ωB97M-V//ωB97X-D3(BJ) gives gaseous ZrCpMe3 (name: (cyclopentadienyl)trimethylzirconium) (remark: not checked against measurements) a vertical ionization energy of 9.00 eV, an adiabatic ionization energy of 8.21 eV, an adiabatic electron affinity of 0.09 eV and an anion vertical detachment energy of 0.62 eV.